Simulation summary

According to r2SCAN meta-GGA, interstitial H in amorphous InGaZnO4 (cooled at 3 K/ps) (charge -1, with H bonded to Zn at 1.60 Å, Ga at 1.97 Å, Zn at 2.24 Å, and 2.25 Å from the nearest O) (remark: a learned potential made the glass; this method's wavenumbers just missed their lab check) has a highest harmonic vibrational frequency of H of 1767 cm⁻¹ and a Bader charge of H of -0.47 e.